Simulation summary

According to hybrid DFT (HSE06), a nearest-neighbor N_O–Y_Zr pair in monoclinic ZrO2 (space group #14) (charge +1, spin 1/2, on the O site with 3 Zr at a mean 2.09 Å, about C1 symmetry, nucleus: O with 3 Zr at 2.08 to 2.17 Å, 2.63 Å from the atom with the most spin) has a p contribution to the site's PAW-sphere spin magnetisation of 0.023 electrons.